DFT results

formula, system, functional, remark, "O 1s binding energy shift in the initial-state approximation, relative to the O mean in the pristine film [eV]", "O 1s binding energy shift without final-state effects, relative to the same atom in the absence of the defect [eV]"
amorphous InGaZnO4 with a low mass density of 4.75 g cm⁻³, "O atom (bonded to 1 In, 1 Ga and 2 Zn; 2.89 Å from the defect) at interstitial H (charge -1; as a hydroxyl; nearest metals Ga at 2.5 Å, Zn at 2.5 Å, Ga at 2.9 Å, Zn at 2.9 Å and Zn at 3.2 Å)", DFT-r2SCAN, "not checked against measurements; a learned potential made the glass; metals trap two of the electrons, and in HSE06 such forms are almost never as stable as charge +1; includes a lasting rearrangement of the glass; without the cell's charged background, about 0.2 eV higher per unit of positive charge; with the core hole its sign may differ", -0.71, -0.23